First-principles data

We ran HSE06 on r2SCAN geometries on a Zn atom (bonded to 5 O; to 4 O without the defect; 3.45 Å from the defect) at an O vacancy with one H 4.6 Å away (charge -1; as H on metal; the missing O was bonded to 3 In and 1 Zn; the metals nearest to the vacant site are In at 1.7 Å, In at 2.3 Å, In at 2.5 Å, In at 2.5 Å and Zn at 3.5 Å) in amorphous In-Zn oxide (In:Zn = 1:1) (remark: such values missed their lab check; a learned potential made the glass; it may ionize in a larger cell; metals trap two of the electrons, and in HSE06 such forms are almost never as stable as charge +1) and found that its C_Q (e²qQ/h) of ⁶⁷Zn is -8.9 MHz.